First-principles data

1. WC-type NbN, +2.25% shear deformation between [1-100] and [0001]: PBEsol density of states within about 0.2 eV of the Fermi level 0.127 states/eV per atom, energy relative to the unstrained cell 3.945 meV/atom, shear stress 5.269 GPa
2. tetragonal UBiTe (space group P4/nmm), (001) in-plane biaxial strain of +3%: HSE06 density of states within about 0.2 eV of the Fermi level 0.274 states/eV per atom, spin polarisation near the Fermi level 32.99 %, largest spin moment on one atom 2.713 μB
3. Y2Zr2Rh3 (space group R-3m), +1% biaxial strain in the (0001) plane: r2SCAN density of states within about 0.2 eV of the Fermi level 0.527 states/eV per atom, energy relative to the unstrained cell 1.618 meV/atom, mean in-plane stress, positive in tension 1.355 GPa
4. trigonal CoCu3Al6 (space group P3m1): WC density of states within about 0.2 eV of the Fermi level 0.190 states/eV per atom
5. tetragonal Mn2B (space group I4/mcm): vdW-DF-cx density of states within about 0.2 eV of the Fermi level 0.807 states/eV per atom
6. rhombohedral TiB3 (space group R-3m): LDA density of states within about 0.2 eV of the Fermi level 0.293 states/eV per atom
7. trigonal Pt2Ni3Pb4 (space group P3m1), at 9 GPa: HSE06 density of states within about 0.2 eV of the Fermi level 0.344 states/eV per atom
8. monoclinic CoSi2 (space group C2/m): PBEsol density of states within about 0.2 eV of the Fermi level 0.404 states/eV per atom, shear modulus (Hill average) 76.11 GPa, Young's modulus (Hill average) 199.6 GPa, Poisson's ratio (Hill average) 0.311, longitudinal speed of sound in a polycrystal 7.327 km/s, transverse speed of sound in a polycrystal 3.837 km/s [observed: CoSi2 (Fm-3m): Young's modulus 160 GPa]
9. hexagonal Nb6CuAsP (space group P-6), (0001) in-plane biaxial strain of -1.2%: r2SCAN+SOC density of states within about 0.2 eV of the Fermi level 0.820 states/eV per atom, energy relative to the unstrained cell 3.537 meV/atom, mean in-plane stress, positive in tension -2.949 GPa
10. rock salt InP, (001)-plane biaxial strain: -1.5%, cell clamped out of plane: HSE06 density of states within about 0.2 eV of the Fermi level 0.397 states/eV per atom, mean Fermi velocity 8.335 10⁵ m/s, energy relative to the unstrained cell 6.192 meV/atom, mean in-plane stress, positive in tension -3.295 GPa
11. Y3Rh2PdIn3 (space group P-62m): r2SCAN density of states within about 0.2 eV of the Fermi level 0.565 states/eV per atom
12. trigonal RuCu3Al6 (space group P3m1), +3.6% shear deformation between [1-100] and [0001]: optB88-vdW density of states within about 0.2 eV of the Fermi level 0.204 states/eV per atom